First-principles data

When As on O's site in amorphous LaAlO3 (mean over sites) is calculated with HSE06 hybrid DFT (remark: this method failed its lab check; a learned potential made the glass), the effective correlation energy U for charge state 0 is -0.34 eV. When a selenium dopant on an indium site (Se_In) in non-crystalline InGaZnO4 (mean value for the sites sampled) is calculated with HSE06 hybrid DFT (remark: this method failed its lab check; a learned potential made the glass; only 3 of 6 sites gave a value), the effective correlation energy U for charge state +2 is -1.09 eV. We ran HSE06 hybrid DFT on Ag on Hf's site in amorphous HfO2 (mean over sites) (remark: this method failed its lab check; a learned potential made the glass) and found that its effective correlation energy U for charge state -2 is 0.61 eV.